formula	space group	method	theoretical bandgap difference (lowest direct − fundamental, DD-RSH-CAM) [eV]
tetragonal BeZnSi₂P₄	I-4	DD-RSH-CAM with spin-orbit coupling	0.00
calcite-type InBO₃	R-3c	DD-RSH-CAM with spin-orbit coupling	0.52
Ba3In2O6	I4/mmm	DD-RSH-CAM with spin-orbit coupling	0.84
orthorhombic K₂BiCl₅	Pnma	DD-RSH-CAM with spin-orbit coupling	0.00
raspite-type PbWO₄	-	DD-RSH-CAM with spin-orbit coupling	0.03
Ag2InAlO4	P-3m1	DD-RSH-CAM with spin-orbit coupling	0.98
tetragonal MgHgTe₂	I-42d	DD-RSH-CAM with spin-orbit coupling	0.00
rhombohedral Ba₂SrUO₆	R-3	DD-RSH-CAM with spin-orbit coupling	0.05
monoclinic Sr₂Zn₂As₃	C2/m	DD-RSH-CAM with spin-orbit coupling	0.07
8H-SiC	P6₃mc	DD-RSH-CAM	1.20
tetragonal CaBe₂N₂	I4/mcm	DD-RSH-CAM	0.18
orthorhombic ScAlN₂	Pmc2₁	DD-RSH-CAM	0.04
orthorhombic MgCrO₄	Cmcm	DD-RSH-CAM	0.09
Ca2SiB2O7	P-421m	DD-RSH-CAM	0.14
cubic KSrBiHfO₆	F-43m	DD-RSH-CAM with spin-orbit coupling	0.05
InGaAsP	R3m	DD-RSH-CAM with spin-orbit coupling	0.00
tetragonal NiSi₃P₄	I-42m	DD-RSH-CAM	0.10
orthorhombic CClF₃	Cmc2₁	DD-RSH-CAM	0.00
hexagonal LuZn₃N₃	P6₃/mmc	DD-RSH-CAM with spin-orbit coupling	0.00
rhombohedral Cs₂HfW₃O₁₂	R-3m	DD-RSH-CAM with spin-orbit coupling	0.27
orthorhombic Y₃AlO₆	Cmc2₁	DD-RSH-CAM with spin-orbit coupling	0.13
monoclinic Zn₃Se₂S	Cc	DD-RSH-CAM with spin-orbit coupling	0.00
monoclinic KIn₅S₈	C2/m	DD-RSH-CAM with spin-orbit coupling	0.08
Ag2SiS3	Cmc21	DD-RSH-CAM with spin-orbit coupling	0.46
phoenicochroite (Pb₂CrO₅)	-	DD-RSH-CAM with spin-orbit coupling	0.35
forsterite (Mg₂SiO₄)	Pnma	DD-RSH-CAM	0.00
monoclinic AlNbO4	C2/m	DD-RSH-CAM with spin-orbit coupling	0.27
ilmenite-type CuVO₃	R-3	DD-RSH-CAM with spin-orbit coupling	0.02
monoclinic Ca₂ScSbO₆	P2₁/c	DD-RSH-CAM with spin-orbit coupling	0.16
monoclinic YBiTe₃	P2₁/m	DD-RSH-CAM with spin-orbit coupling	0.25
tetragonal Ga₃AlP₄	I-42m	DD-RSH-CAM with spin-orbit coupling	0.00
triclinic Nb₂Se₉	P-1	DD-RSH-CAM with spin-orbit coupling	0.05